Computed values

Q: What does HSEsol give for Y$_{2}$Sc$_{4}$AlGaN$_{8}$ (space group P1) (remark: doubtful: it includes the strain energy of another functional's geometry)?
A: The YSc$_{2}$AlN$_{4}$–YSc$_{2}$GaN$_{4}$ mixing energy (Cm endmembers as reference) is 0.787 meV per atom.